compound & space group & theory & result \\
\hline
InGaWO$_6$ & #163 & r2SCAN & bulk modulus 182 GPa \\
PtSnSb & #14 & r2SCAN & formation energy -0.49 eV per atom \\